First-principles data

Compound & System & Theory & Remark & Activation energy for migration of the S–vacancy pair on Cu sites along [110] [eV] & Activation energy for migration of the S–vacancy pair on Cu sites along [-110] [eV] & Barrier to sulfur migration by an interstitial or interstitialcy mechanism along [110] [eV] & Barrier to sulfur migration by an interstitial or interstitialcy mechanism along [-110] [eV] \\
\hline
S diffusion along the coincidence interface of Cu(001) with TiN(001) & periodic interface cell with 13:9 surface cells, 33.7° between the lattices, TiN strain 1.5% × 1.5% & DFT (r2SCAN) & this method missed its lab check; an idealized interface & 0.91 & 0.91 & 1.37 & 1.37 \\